Calculated properties

Compound & Space group & System & Theory & Remark & Result \\
\hline
amorphous indium-gallium oxide (1:1 In:Ga) & - & O atom (neighbours Ga at 1.82 Å (which has 4 O), Ga at 2.08 Å (4 O), In at 2.15 Å (6 O), In at 2.27 Å (6 O); 2.36 Å from the defect) at an O vacancy (charge 0; the missing O was bonded to 1 In and 2 Ga; nearest metals In at 1.5 Å, Ga at 1.8 Å, Ga at 2.5 Å, Ga at 3.0 Å and Ga at 3.6 Å) & LAK with a full core hole on r2SCAN geometries & such values missed their lab check; a learned potential made the glass & E_onset(with defect) − E_onset(without defect) for the same atom's O K-edge absorption -0.62 eV; O K-edge absorption centroid shift relative to the same atom without the defect -0.33 eV \\
bare (0001)-oriented cobalt surface & - & W atom (bonded to 6 C, and to 2 Co of the surface) of intact adsorbed W(CO)6, surface coverage 1.19 nm⁻² & r2SCAN on r2SCAN+rVV10 geometries & at best metastable, as a reacted form is lower & Bader effective charge of tungsten in the ground state 1.44 e; Bader charge on W in the core-hole state, including the charge of the hole 1.10 e; extra electrons in the adsorbate's Bader volumes with the core hole relative to the ground state (overestimate of charge transfer) 0.97 \\
RuCp2 adsorbed on AlN(10-10), with one OH on each top Al and one H on each top N & - & not dissociated, surface concentration 1.08E14 cm-2 & r2SCAN+rVV10 & not checked against measurements; the surface is metastable, as it has a lower form & adsorption energy E_ads (negative = exothermic) -0.60 eV \\
Ir(111) with no preadsorbed species & - & band of the antisymmetric Mo-O stretch of O bonded to Ir and Mo (one mode per cell) at the reacting site before the step MoO2Cl* → MoO2* + Cl* (earlier: MoO2Cl2 dissociates at its bond to Cl), slab model with a cell area of 1.0 nm² & r2SCAN+rVV10 & - & mean bond length ⟨r⟩ of the stretching bonds 1.770 angstrom; Cartesian spring constant between the bonded atoms along the internuclear axis 30.4 eV/Å² \\
bond scission CH3CH(CH3)OH* → CH3C(CH3)OH* + H* on Mo(110) bearing 1.1 coadsorbed toluene per nm² & - & periodic surface cell of 1.75 square nanometres & r2SCAN+rVV10//rev-vdW-DF2 & the same calculation in rev-vdW-DF2 missed its lab check on clean surfaces' barriers; any barrier to entering the layer is left out & energy of the activated complex relative to the reactant in the gas phase -0.15 eV \\
a-In–Ga–Zn–O with cation ratio In:Ga:Zn = 1:4:1 & - & O atom (bonded to 2 Ga and 1 Zn; 2.89 Å from the defect) at an O vacancy holding one H (charge +1; as H on metal; the missing O was bonded to 1 In, 2 Ga and 1 Zn; nearest metals Ga at 1.8 Å, Zn at 2.1 Å, Ga at 2.3 Å, In at 2.4 Å and Ga at 3.5 Å) & r2SCAN & not checked against measurements; a learned potential made the glass; without the cell's charged background, about 0.2 eV higher per unit of positive charge; with the core hole its sign may differ & O 1s binding energy shift in the initial-state approximation, relative to the O mean in the pristine film -0.34 eV; O 1s binding energy shift in the initial-state approximation, relative to the same atom without the defect 0.06 eV \\
Al on Si's site with added H near the interface of nitrided SiO2 on the polar faces of 4H-SiC & - & interface 1, nitrided SiO2 against the Si face ((0001)) of 4H-SiC, 5.8 Å into the 4H-SiC & HISS & one site in one model; not checked against measurements & passivation reaction energy referenced to H2 molecules, with the Fermi level at midgap of 4H-SiC (negative = exothermic) 0.95 eV \\
AuAl2 & Fm-3m & free-standing 1.07 nm diameter [110] nanowire, 21 atoms per repeat, as Al14Au7 & r2SCAN & this method missed its lab check on elements' work functions; partly reconstructed from the ideal cut & WF 4.25 eV \\
a-In–Ga–Zn–O with cation ratio In:Ga:Zn = 2:3:1 & - & O atom (bonded to 2 In and 2 Ga at 1.89 to 2.42 Å), melt-quench model no. 3, without defects & HSE06 on r2SCAN geometries & such values missed their lab check; a learned potential made the glass & ¹⁷O QCC (C_Q) 2.13 MHz \\
a-In–Ga–Zn–O with cation ratio In:Ga:Zn = 1:1:2 & - & hydroxyl's H at an O vacancy holding two H (charge +2) & HSE06 on r2SCAN geometries & such values missed their lab check, which had only other elements; a learned potential made the glass; some sites include a lasting rearrangement of the glass & mean magnitude of the ²H quadrupolar coupling constant C_Q over 8 sites 0.260 MHz; min abs(C_Q) for ²H over 8 sites 0.202 MHz; max. absolute ²H QCC (C_Q, 8 sites) 0.308 MHz; SD (1σ) of abs(C_Q) for ²H over 8 sites 0.043 MHz \\
4H-SiC & P63mc & Rh on Si's site, 4H polytype, charge 0, spin 1/2, on the hexagonal site of Si, about Cs symmetry, nucleus: Rh with 4 C at 1.98 to 2.06 Å, part of the defect and with the most spin & DD-PBE0 on HSE06 geometries & - & atomic spin population (Voronoi partitioning) 0.397 electrons \\
(111) surface of TiN with a full oxygen overlayer where the next nitrogen layer would lie and hydrogen on every third oxygen atom & - & surface O atom (bonded to 3 Ti, and to Al of the adsorbate; level with the adsorbate-free surface's top heavy atom; one of 2 alike) beside the adsorbed product of the step O-H* + AlMe3 → O-AlMe2* + CH4, surface coverage 1.08 nm⁻² & r2SCAN on r2SCAN+rVV10 geometries & an idealized termination; the product may have lower forms & Bader effective charge of oxygen in the ground state -1.42 e; Bader charge on O in the core-hole state, including the charge of the hole -0.90 e \\
hydroxylated monoclinic HfO2(-111), with 2.3 terminal OH and 2.3 bridging OH per nm² & - & C atom (in a molecule with no bond to the surface; bonded to 2 H and 2 C; one of 2 alike) of intact adsorbed Ru(EtCp)2, coverage 0.76 per nm² & HSE06 ΔSCF on r2SCAN+rVV10 geometries & its lab check passed, but had no case like this & C 1s core-level binding energy (CLBE, from the surface's pre-adsorption vacuum level, aligned to one measured peak) 290.22 eV \\
the gas-phase dissociative ionization e⁻ + Zr(OMe)4 → Zr(OMe)3⁺ + OCH3 + 2 e⁻ & - & - & CCSD(T)//ωB97X-D3(BJ) & not checked against measurements & thermochemical threshold at 0 K 10.82 eV \\
amorphous gallium-zinc oxide (1:5 Ga:Zn) & - & Zn atom (bonded to 3 O; to 4 O without the defect; 2.43 Å from the defect) at an O vacancy holding one H (charge +1; as H on metal; the missing O was bonded to 5 Zn; nearest metals Zn at 2.1 Å, Zn at 2.1 Å, Zn at 2.4 Å, Zn at 2.4 Å and Zn at 2.8 Å) & LAK on r2SCAN geometries & such values missed their lab check; a learned potential made the glass & C_Q (e²qQ/h) of ⁶⁷Zn 53.8 MHz \\
interstitial B at the coincidence interface of tetragonal WSi2(110) with Ta-terminated WC-type TaN(0001) & - & one solute atom per 0.71 nm², matched at 4:9 surface cells, rotated by 0.2°, TaN strained by 3.1% and 2.3% & RPBE & the same calculation in r2SCAN missed its lab check; an idealized interface, with no sites tried inside the TaN; the conductor would break within itself first & solute-induced change in the work of separation per solute atom in the Rice-Wang model, solute on the TaN side after fracture (negative = embrittling) -0.62 eV \\